When the etch step (*Si)(*SiH)2Si(OH) + H2O(g) + H2O(g) → (*Si)(*SiH)Si(OH)2 + *SiH2 + H2O(g) (H2O breaking the Si-Si chain bond, with a second H2O as the proton's relay) on Si(110), with one H on each top Si atom (1.25 nm² cell) is calculated with transition-state theory on HSE06-D3(BJ)//r²SCAN+rVV10 with a ωB97M-V cluster correction (remark: r2SCAN+rVV10 missed its lab check on barriers; a lower path may exist), the log10 of the rate constant of crossing the barrier in s⁻¹ (from the adsorbed state, 25 °C) is -29.2, the log10 of the rate constant of crossing the barrier in s⁻¹ (from the adsorbed state, 250 °C) is -12.0 and the log10 of the rate constant of crossing the barrier in s⁻¹ (from the adsorbed state, 600 °C) is -2.9.